Simulation summary

compound & space group & system & theory & remark & result & experimental value \\
\hline
silicon (Si) & - & free-standing 2D crystal & DFT (PBE) & doubtful & work function 4.60 eV & - \\
Al4SbAs3 & P-43m & - & DFT (PBEsol) & - & formation energy -0.33 eV/atom & - \\
BiVS$_{4}$ & P-6m2 & cadmium dopant on a bismuth site (Cd$_\text{Bi}$), substitution level 1/4 & PBE+D3(BJ) & - & density of states within about 0.4 eV of the Fermi level 0.751 states/eV per atom; spin polarisation near the Fermi level -6.19 %; net spin moment of the cell 1.732 μB; largest spin moment on one atom 0.502 μB & - \\
MgCd$_{3}$O$_{4}$ & Amm2 & (010) surface, thickness t = 8.6 Å & HSE06 hybrid DFT & - & ionization energy 6.15 eV & - \\
Hf$_{5}$Ga$_{3}$ & P6$_{3}$/mcm & - & AM05 & - & density of states within about 0.4 eV of the Fermi level 0.712 states/eV per atom & - \\
GeSi$_{2}$N$_{4}$ & I-42d & - & HSE06@PBE & - & calculated widest gap near the Fermi level 4.606 eV; calculated gap between filled and empty levels 4.606 eV & - \\
Ti$_{2}$SiGe & C2/m & - & DFT (PBE) & - & density of states within about 0.2 eV of the Fermi level 0.561 states/eV per atom; mean Fermi velocity 3.220 10⁵ m/s & - \\
Ga3PAs2 & P63mc & (10-10) surface, 10.2 Å film & DFT (PBE) & doubtful: it includes the strain energy of another functional's geometry & surface energy 0.51 J/m2 & - \\
InGaO$_{3}$ & Cm & neutral vacancy on the indium sublattice (V$_\text{In}$) (4-fold site), calculated in a cell of 30 atoms & DFT (PBEsol) & - & net spin moment of the cell 3 μB; largest spin moment on one atom 0.728 μB & - \\
arsenic trisulfide (As$_{2}$S$_{3}$) & C2/m & selenium dopant on an arsenic site (Se$_\text{As}$) (6-fold site), substitution level 1/12 & PET-OMat-S+D3(BJ) (machine-learned potential) & - & substitution energy 1.32 eV & - \\
HAlO2 & Pa-3 & - & HSE06@PBE & - & calculated smallest direct gap 7.287 eV & - \\
rutile manganese(II) fluoride & - & (001) surface, thickness t = 8.3 Å & DFT (PBEsol) & not the ground state & electron affinity 2.79 eV & - \\
Zn5S3SeTe & Imm2 & (100) surface, 7.9 Å film & PET-OMat-S (machine-learned potential) & - & surface energy 0.30 J/m2 & - \\
CdZnTe$_{2}$ & P3m1 & (11-20) surface, thickness t = 8.8 Å & rev-vdW-DF2 & - & electron affinity 3.71 eV & - \\
MgHgS$_{2}$ & R3m & neutral vacancy on the mercury sublattice (V$_\text{Hg}$), calculated in a cell of 28 atoms & DFT (PBE) & doubtful: the moment doesn't fit the electron count, so bands are partly filled on this k-mesh & net spin moment of the cell 0.975 μB; largest spin moment on one atom 0.214 μB & - \\
In2Al5AsSb4P2 & Cm & - & PET-MAD-S 1.6 (machine-learned potential) & - & formation energy -0.35 eV/atom & - \\
In$_{2}$SeS & R3m & free-standing 2D crystal, layer number N = 1 & HSE06@PBE & doubtful & ionization energy 6.78 eV & - \\
Li2Y & Fd-3m & - & DFT-LDA & - & lattice constant a 8.053 Å & - \\
hcp Pd & P63/mmc & (0001) surface, 11.4 Å film & DFT (PBE) & - & calculated band gap 0.00 eV & bulk Pd (Fm-3m): band gap = 0 eV (a metal, no gap) \\
HfZrGeSnO8 & I-4 & neutral Li interstitial, 24-atom cell, from the pure elements & r2SCAN meta-GGA & doubtful: it includes the strain energy of another functional's geometry & formation energy 1.07 eV & - \\
Fe$_{3}$Rh$_{3}$Si$_{2}$Ge & P-6 & - & DFT (PBEsol) & - & net magnetic moment 0.93 μB/atom & - \\
ZrNiGe2 & Pmn21 & (100) surface, 7.9 Å film & RPBE & - & surface energy 1.12 J/m2 & - \\
Sr$_{4}$CuCoN$_{4}$ & C2/m & - & MACE-MPA-0 (machine-learned potential) & - & volume 18.2 Å³/atom & - \\
CsRbI2 & P4/mmm & neutral Cs-on-Rb antisite, 32-atom cell & PBE+D3 & - & calculated widest gap near the Fermi level 3.646 eV; calculated gap between filled and empty levels 3.646 eV & - \\